We ran r2SCAN on Li3AmO4 (space group I4/mmm) and found that its electrons per atom (filled shells, Am 6d) is 1.6, its band centre from the valence band top (filled shells, Am 6d) is -3.83 eV, its electrons per atom (filled shells, Am 5f) is 5.9, its band centre from the valence band top (filled shells, Am 5f) is -1.39 eV, its electrons per atom (filled shells, O 2p) is 4.8 and its band centre from the valence band top (filled shells, O 2p) is -2.76 eV.
We ran r2SCAN on CrRh5Pd2 (space group I4/mmm) and found that its mean Bader charge (Cr) is 1.05 e, its mean Bader charge (Rh) is -0.17 e and its mean Bader charge (Pd) is -0.09 e.
We ran r2SCAN on CaYGa2Al2 (space group P-3m1) and found that its electrons per atom (filled shells, Y 4d) is 2.0, its band centre from the Fermi level (filled shells, Y 4d) is -2.07 eV, its electrons per atom (filled shells, Ga 4s) is 1.0, its band centre from the Fermi level (filled shells, Ga 4s) is -6.97 eV, its electrons per atom (filled shells, Ga 4p) is 2.7 and its band centre from the Fermi level (filled shells, Ga 4p) is -2.36 eV.
We ran r2SCAN on YRhB4 (space group Pbam) and found that its reflectance (450 nm) is 43 %, its reflectance (550 nm) is 41 %, its reflectance (633 nm) is 43 % and its reflectance (650 nm) is 43 %.
We ran HSE06 on CsNaPtP2 (space group Cmcm) and found that its theoretical least direct gap is 1.16 eV, its theoretical band gap with spin-orbit coupling is 0.92 eV and its theoretical least direct gap with spin-orbit coupling is 1.11 eV.
We ran r2SCAN on Pd4Pt (space group R-3m) and found that its interband ε2 (0.5 eV) is 71, its interband ε2 (0.75 eV) is 52, its interband ε2 (1 eV) is 42, its interband ε2 (1.25 eV) is 35, its interband ε2 (1.5 eV) is 30 and its interband ε2 (2 eV) is 18.
When CuIrS2 (space group R-3m) is calculated with r2SCAN, the bulk modulus is 123 GPa.
When Ba2MnNbS6 (space group Fm-3m) is calculated with r2SCAN, the log moment slope with log volume is 0.63 and the hydrostatic bulk modulus is 65.2 GPa.
When YCo2SnC (space group Cmcm) is calculated with r2SCAN, the reflectance (450 nm) is 45 %, the reflectance (550 nm) is 49 %, the reflectance (633 nm) is 50 % and the reflectance (650 nm) is 52 %.
When SrSnSi (space group C2/m) is calculated with r2SCAN, the states at the Fermi level per eV per atom of its element (Sr 4d) is 0.17, the states at the Fermi level per eV per atom of its element (Sn 5s) is 0.005, the states at the Fermi level per eV per atom of its element (Sn 5p) is 0.11 and the states at the Fermi level per eV per atom of its element (Si 3p) is 0.087.
We ran r2SCAN on TaRu2Zn (space group P4/mmm) and found that its volume is 14.4 Å³ per atom.
We ran r2SCAN on Sc8Al2Sn (space group C2/m) and found that its plasma frequency is 1.51 eV, its rms Fermi velocity is 1.88 ×10⁵ m/s, its resistivity times mean free path is 43.2 ×10⁻¹⁶ Ω m², its lowest plasma frequency is 1.34 eV, its highest plasma frequency is 1.62 eV and its resistivity times mean free path along best axis is 37.9 ×10⁻¹⁶ Ω m².
We ran HSE06 on RaMnOsO6 (space group C2) and found that its theoretical band gap is 1.58 eV.
When La2PdAl2 (space group C2/m) is calculated with r2SCAN, the plasma frequency is 2.56 eV, the rms Fermi velocity is 2.95 ×10⁵ m/s, the resistivity times mean free path is 24.5 ×10⁻¹⁶ Ω m², the lowest plasma frequency is 2.13 eV, the highest plasma frequency is 3.09 eV and the resistivity times mean free path along best axis is 18.6 ×10⁻¹⁶ Ω m².
We ran r2SCAN on CaZr(AsO4)2 (space group I-4m2) and found that its nearest neighbours (As–O) is 1.69 Å, its nearest neighbours (Zr–O) is 2.20 Å and its nearest neighbours (Ca–O) is 2.28 Å.
When the 155Gd Mössbauer spectrum of NaGdTe4 (space group P4/nbm) is calculated with r²SCAN+rVV10, the isomer shift against a source in SmPd3 (Gd) is 0.61 mm/s, the quadrupole coupling (Gd) is 1.31 mm/s, the field gradient Vzz (Gd) is 2.98 ×10²¹ V/m² and the field gradient's asymmetry (Gd) is 0.01.